| crystal | symmetry | functional | net moment [μB/atom] |
|---|---|---|---|
| orthorhombic SrScO(BO$_3$) | Pnma, #62 | r2SCAN | 0.0 |